Computed values

An O atom (bonded to 1 In and 2 Ga; 3.22 Å from the defect) at interstitial H (charge -1; as a hydroxyl; nearest metals Ga at 2.4 Å, Zn at 2.5 Å, Ga at 2.7 Å, In at 2.9 Å and Zn at 3.0 Å) in amorphous InGaZnO4 of low density (5.53 g/cm³) was studied in r2SCAN (remark: such values missed their lab check; a learned potential made the glass; metals trap two of the electrons, and in HSE06 such forms are almost never as stable as charge +1; includes a lasting rearrangement of the glass), where its quadrupole coupling C_Q of ¹⁷O equals 5.88 MHz and its field-gradient asymmetry η equals 0.44.
Within rev-vdW-DF2, HCO* dissociation to CH* + O* over the Ru/Si-terminated CsCl-type RuSi(110) slab is found to have a C-O distance in the transition state (breaking bond) of 1.79 Å, a magnitude of the transition state's imaginary frequency (rigid slab) of 546 cm-1, a net Bader charge on the adsorbate in the transition state of -1.82 e and a zero-point correction to the forward barrier of -0.04 eV.
Within r2SCAN+rVV10, a full inhibitor layer of acetylacetone (enol) (bound by Hacac + OH* → C5H7O2* + H2O) on amorphous HfO2 with 6.7 OH per nm² (1.19 nm² cell, 3.3 molecules per nm²) (remark: one patch of a glass that a learned potential made) is found to have a diameter of the widest opening once the most weakly held molecule is removed of 2.2 Å, a fraction of the surface covered by the molecules' van der Waals spheres of 0.90, a diameter of the widest opening of 1.8 Å and a mean height of the molecules' top atoms above the surface of 3.2 Å.
Within r2SCAN+rVV10 with HSE06 band edges, Sn on S's site in wurtzite CdS in P63mc (in the growth that favours it most, with chemical potentials relative to the elements of 0 eV for Sn and -1.57 eV for S) (remark: not checked against measurements) is found to have a formation energy with Fermi level at valence band top (charge +2) of -0.03 eV, a formation energy with Fermi level at valence band top (charge +1) of 1.17 eV, a formation energy with Fermi level at valence band top (charge 0) of 2.50 eV, a formation energy with Fermi level at valence band top (charge -1) of 4.37 eV and a formation energy with Fermi level at valence band top (charge -2) of 6.81 eV.
Within r2SCAN with HSE06 band edges + a polaron self-interaction correction, Li on Al's site in α-Al2O3 in R-3c (remark: such peaks were too low in GaN) is found to have an emission peak if radiative (electron capture at charge -1) of 4.27 eV.
Within scalar-relativistic r2SCAN, an isolated system of one neutral lithium atom and one neutral sodium atom (lowest electronic state found, the interaction energy over the bare nuclei's repulsion) (remark: not checked against measurements) is found to have a screening function (0.6 Å apart) of 0.0994, a screening function (0.7 Å apart) of 0.0702, a screening function (0.8 Å apart) of 0.0493, a screening function (0.9 Å apart) of 0.0350, a screening function (1 Å apart) of 0.0254 and a screening function (1.1 Å apart) of 0.0189.
An O atom (bonded to 2 In and 1 Ga at 1.83 to 2.17 Å) in amorphous In-Ga-Zn oxide (In:Ga:Zn = 3:2:1) (defect-free, quenched sample 1) was studied in r2SCAN (remark: such values missed their lab check; a learned potential made the glass), where its quadrupole coupling C_Q of ¹⁷O equals 4.99 MHz and its field-gradient asymmetry η equals 0.23.
Within r2SCAN with semicore states, an In atom (bonded to 6 O at 2.10 to 2.27 Å) in amorphous oxide of In and Ga in the atomic ratio 1:1 (defect-free, quenched sample 1) (remark: such values missed their lab check, which had only other elements; a learned potential made the glass) is found to have a quadrupole coupling C_Q of ¹¹⁵In of 200 MHz.
C interstitial at the Si-core 90° basal Shockley partial dislocation in carborundum in P6_3mc (4H polytype, Burgers vector 1/3⟨1-100⟩, line along ⟨11-20⟩, glide plane (0001), core structure: glide set, with the double-period reconstruction, one defect per 12.3 Å of line) was studied in r2SCAN, where its distance of its best site from the core's centre (charge 0) equals 0.5 Å and its excess Voronoi volume of its best site in the clean core (charge 0) equals 3.1 %.
Within r2SCAN, an O atom (bonded to 3 In at 2.08 to 2.17 Å) in amorphous In-Zn oxide (In:Zn = 5:1) (defect-free, quenched sample 1) (remark: such values missed their lab check; a learned potential made the glass) is found to have a quadrupole coupling C_Q of ¹⁷O of 3.61 MHz and a field-gradient asymmetry η of 0.77.
the (110) facet of RhAl, Al/Rh-terminated, with adsorbed CO (1.01 nm² cell) was studied in rev-vdW-DF2, where its work function (7.9 per nm²) equals 5.32 eV, its mean Bader charge per adsorbate (7.9 per nm²) equals -0.19 e, its work function (9.9 per nm²) equals 5.38 eV, its mean Bader charge per adsorbate (9.9 per nm²) equals -0.23 e, its work function (11.9 per nm²) equals 5.45 eV and its mean Bader charge per adsorbate (11.9 per nm²) equals -0.26 e.
the aqueous conversion of [Ti(C6H4O2)(OH)3(H2O)]⁻ (distorted octahedral, singlet, ligand bound by 2 phenolic O) to [Ti(C6H4O2)(OH)3]⁻ (trigonal bipyramidal, singlet, ligand bound by 2 phenolic O) (balanced by liquid water; ligand, in any protonation state: catecholate) was studied in LC-ωPBE-D3(BJ)/SMD//B3LYP-D4 with no outer waters (remark: not checked against measurements), where its standard Gibbs energy change at 25 °C equals -9.8 kJ/mol.
Within harmonic transition-state theory on RPBE//rev-vdW-DF2, the reaction Rh(acac)3* → Rh(acac)2* + acac* on Rh(111) precovered with 5.1 H per nm² (1.57 nm² cell, acac: acetylacetonate) (remark: any barrier to entering the layer is left out; DFT didn't follow the whole path; may be too fast, as any rise to the separated fragments isn't counted) is found to have a log10 of the reaction probability per collision from the gas (300 °C, if the layer doesn't block it) of -32.4.
SiCl4 adsorbed on Cu(100), with half a layer of Cl in fourfold hollows (c(2×2)) (coverage 0.99 per nm², intact) was studied in r2SCAN+rVV10, where its shortest nonbonded distance from adsorbate Cl to surface Cl equals 3.60 Å and its largest change in Si-Cl bond length on adsorption equals 0.002 Å.
the HfI4 adsorption complex on an amorphous SiO2 surface carrying Si-CH3 groups (4.1 groups/nm²) (coverage 0.69 per nm², intact) was studied in ωB97M-V//r2SCAN+rVV10 (remark: not checked against measurements; one small patch, and a learned potential made the glass; at best metastable, as a reacted form is lower in r2SCAN+rVV10), where its adsorption energy (negative if bound) equals -1.10 eV.
an isolated pair of neutral Sc and Ga atoms (lowest electronic state found, spin-unrestricted) was studied in scalar-relativistic r2SCAN, where its net number of unpaired spins (2 Å apart) equals 4 and its net number of unpaired spins (2.2 Å apart) equals 4.
Within ωB97M-V//PBE0-D3(BJ), the gas-phase reaction Al(CH3CH(CH2)CH3)2(N(CH3)2) → Al(CH3CH(CH2)CH3)2 + N(CH3)2 (remark: not checked against measurements) is found to have a reaction enthalpy at 298 K of 406.6 kJ/mol.
Within RPBE + defect scattering theory, off-center N on Si's site in Ni3Si in Pm-3m (remark: not checked against measurements; another form has nearly the same energy) is found to have a residual resistivity in the dilute limit of 59.1 μΩ cm per at.%.
the gas-phase DEA reaction MoSF2 + e⁻ → MoSF + F⁻ was studied in CCSD(T)//ωB97X-D3(BJ) (remark: not checked against measurements; some of this molecule's thresholds have a large triples correction), where its thermochemical threshold energy at 0 K equals 1.94 eV.
Within r2SCAN+rVV10, the reaction HfCp2Me2 → C12H15Hf* + H* (by C-H scission; HfCp2Me2 = bis(cyclopentadienyl)dimethylhafnium) on bare Ru(0001) surface (1.01 nm² cell) (remark: not checked against measurements) is found to have a reaction energy (from the separated reactants to the adsorbed products) of -2.28 eV.
A surface Ru atom (bonded to H, 6 Al and 4 Ru, and to Si of the adsorbate; 0.1 Å above the adsorbate-free surface's top heavy atom; one of 4 alike) beside reacted Si2H6 (split into 2 × SiH (on Ru) and 4 × H (on Ru)) on bare RuAl(110) (coverage 1.00 per nm²) was studied in PBEsol ΔSCF on r2SCAN+rVV10 geometries (remark: its lab check passed, but had no case like this; its calibration, in a metal, may not carry over; other products may be lower), where its core-level Ru 3d5/2 binding energy (from the Fermi level, calibrated to one measured line) equals 279.01 eV.
Within r2SCAN+rVV10 on r2SCAN geometries, an added Ru atom in hydrogenated amorphous silicon carbide with 42% H (SiC:H) (charge 0, mean over cells) (remark: not checked against measurements; the glass is a bond-switching model) is found to have a barrier to migrate 10 Å from its lowest site of 3.85 eV.
A surface O atom (bonded to 3 Ti; 0.1 Å below the adsorbate-free surface's top heavy atom) beside intact adsorbed MoCl5 on fully oxygen-covered TiN(111), with the O adatoms extending the N sublattice and a third of them carrying H (coverage 1.08 per nm²) was studied in r2SCAN on r2SCAN+rVV10 geometries (remark: an idealized termination; may be in another magnetic state; a bond of the surface opens), where its Bader charge of O (ground state) equals -1.19 e and its Bader charge of O (with the core hole, counting its charge) equals -0.78 e.
interstitial O in amorphous In-Ga-Zn oxide (In:Ga:Zn = 1:2:1) (at a site where it rests at charge 0 as a peroxide ion, with O bonded to Zn at 2.04 Å, Zn at 2.04 Å, Zn at 2.05 Å, and O bonded to Ga at 2.01 Å, In at 2.20 Å, Fermi level at the conduction band minimum, against ½O2) was studied in HSE06 (relaxed in HSE06) (remark: a learned potential made the glass; not checked against measurements, and a related check on crystals missed; one site in one model), where its formation energy (charge 0) equals 0.77 eV and its formation energy (charge -1) equals 0.12 eV.
Ru2Si in Pnma was studied in PBEsol on rescaled r2SCAN geometries (remark: not checked against measurements), where its bulk ballistic conductance per area at 300 K (along [010]) equals 0.751 ×10¹⁵ S/m².
Within HSE06, La3Pd4 in R-3 (r2SCAN structure) is found to have a product ρλ of resistivity and mean free path (constant mean free path, along a) of 33.8 ×10⁻¹⁶ Ω m², a product ρλ of resistivity and mean free path (constant mean free path, along c) of 17.4 ×10⁻¹⁶ Ω m² and a product ρλ of resistivity and mean free path (constant mean free path, from the conductivity's mean over directions) of 25.7 ×10⁻¹⁶ Ω m².
Within r2SCAN+rVV10 on rev-vdW-DF2 geometries, an ordered monolayer of the carboxylic acid C19H38O2 (R-COOH → RCOO* + ½ H2, R = octadecyl) on pristine Au(111) (3.92 molecules per nm², 2 per cell) (remark: this kind of calculation missed its lab check; such changes were mostly too negative; without the herringbone reconstruction) is found to have a change in work function on coating of -0.63 eV.
Mn_3 cluster on an h-BN monolayer (unreacted with the surface) was studied in r2SCAN+rVV10 (remark: this method missed its lab check), where its energy of the heaped or upright form less the flat-lying form equals 0.35 eV.
Within r2SCAN, the APB on (110) in indium(III) arsenide in F-43m (after sliding sideways from the ideal structure, under 3% compressive strain along the plane's normal, counting the work against that constant stress, repeated every 30 Å) (remark: not checked against measurements) is found to have a theoretical band gap without the fault of 0.104 eV.
The vacancy-mediated jump of one V solute atom into an adjacent vacant Ir site in iridium in Fm-3m (2.72 Å jump with fractional vector 0, 0.5, 0.5) was studied in RPBE (remark: not checked against measurements; not relaxed in its magnetic state), where its energy barrier equals 1.97 eV.
Interstitial Cu in C in Fd-3m (charge +1, no free-carrier scattering, 1e20 defects/cm³) was studied in PBEsol (partly with r2SCAN force constants) + T-matrix and Boltzmann transport (remark: the same calculation in r2SCAN missed its lab check on dopants that give free carriers; from a small supercell, whose images affect the defect strongly; rough, as a distortion around the defect is nearly unstable), where its mean phonon-defect scattering rate (4 THz) equals 30 ns⁻¹, its mean phonon-defect scattering rate (6 THz) equals 27 ns⁻¹, its mean phonon-defect scattering rate (8 THz) equals 45 ns⁻¹, its mean phonon-defect scattering rate (12 THz) equals 180 ns⁻¹, its mean phonon-defect scattering rate (16 THz) equals 280 ns⁻¹ and its mean phonon-defect scattering rate (24 THz) equals 190 ns⁻¹.
Within ωB97M-V//r2SCAN+rVV10, CF3COOH adsorbed on Si(111), with one H on each top Si atom (coverage 0.87 per nm², reacted: C2H2O2F3 (with H from the surface, on Si)) (remark: not checked against measurements; other products may be lower) is found to have a reactive adsorption energy from the gas (negative if exothermic) of -1.52 eV.